Q: What does vdW-DF3-opt2 give for Sc2SbS (Pmmn)?
A: The average volume per atom is 21.4 Å³ per atom.

Q: What does PBEsol+DMFT give for MnZr6S2 (P31m)?
A: The highest long-lived on-site d-electron moment in the paramagnetic (PM) phase is 0.497 Bohr magnetons and the largest unscreened (instantaneous) d-shell local moment is 2.007 Bohr magnetons.

Task: estimate the r2SCAN+D3(BJ)-ATM result for a neutral cesium vacancy in Cs2TeI4 (I4/mmm) (28-atom simulation cell).
Answer: total spin moment per cell 1 Bohr magnetons and maximum site-projected spin moment 0.111 Bohr magnetons

Task: estimate the BEEF-vdW result for a platinum dopant on a nickel site (next to 6 Fe, 4 Mn and 4 Ni) in Ni2Fe3Mn (P4mm) (x_Pt = 25%).
Answer: density of states within about 0.4 eV of the Fermi energy 1.051 states/eV per atom, electron spin polarization in an energy window around EF -44.64 %, total spin moment per cell 25.23 Bohr magnetons and maximum site-projected spin moment 3.238 Bohr magnetons

Task: estimate the r2SCAN+SOC result for Ti4C3Bi (P63/mmc).
Answer: density of states within about 0.4 eV of the Fermi energy 0.470 states/eV per atom

Q: What does HSE06 give for GaNiPdMn (1 0 0) (I-4m2) (slab thickness = 7.6 Å)?
A: The calculated electronic band gap is 0.00 eV.

Task: estimate the PBEsol result for the (110) surface of LaTa2Fe3 (P4/mmm) (8.6 Å film).
Answer: density of states within about 0.2 eV of the Fermi energy 1.188 states/eV per atom, electron spin polarization in an energy window around EF -43.13 % and maximum site-projected spin moment 1.133 Bohr magnetons

Q: What does MS-PBEl give for a neutral magnesium vacancy (12-fold site) in Pd4MgAs2 (P1) (pure-element reservoirs, 28-atom supercell) (remark: doubtful: it includes the strain energy of another functional's geometry)?
A: The E_f is 1.83 eV.